Calculated properties

| compound | case | functional | remark | harmonic vibrational frequency (intensity-weighted average) [cm⁻¹] |
|---|---|---|---|---|
| (101) surface of α-cristobalite SiO₂ with 4.9 Q³ silanols/nm² | band of the antisymmetric deformation of CH3 bonded to Si (2 modes per cell) at the reacting site after the step O-H* + SiMe2(NMe2)2 → O-SiMe(NMe2)2* + CH4, 1.6 nm² cell | PBEsol | such values missed their lab check in r2SCAN+rVV10; the product may have lower forms | 1380 |